| crystal | space group | functional | a-axis CTE at 300 K [ppm/°C] | α<sub>b</sub> (300 K) [ppm/°C] | lattice thermal expansion coefficient (1/c)(dc/dT) at 300 K [ppm/°C] |
|---|---|---|---|---|---|
| MnP-type PdGe | Pnma | DFT (r2SCAN) | 14.8 | 0.9 | 21.0 |